Simulation summary

Task: estimate the rev-vdW-DF2 result for CF2 adsorbed on W(110) (remark: some starts fell apart, so it may be short-lived).
Answer: shortest bond from adsorbate F to surface W 2.43 Å, shortest bond from adsorbate C to surface W 2.05 Å and longest F-C bond length within the adsorbate 1.43 Å